Task: estimate the r²SCAN+rVV10 result for a surface Al atom (bonded to 6 Ru and 2 Al, and to F of the adsorbate; 0.1 Å above the adsorbate-free surface's top heavy atom; one of 2 alike) beside intact adsorbed MoF6 on bare (110) face of RuAl (adsorbed at an areal density of 1.00/nm²) (remark: partly dissociated, with a bond stretched by over 18%; at best metastable, as a reacted form is lower).
Answer: distance from Al to its nearest bonded Ru neighbour 2.50 Å, d_max(Al–Ru) 2.73 Å, smallest bonded Al–Al distance 2.91 Å, max. Al-Al bond distance 3.01 Å and length of the Al-F bond to the adsorbed species 1.85 Å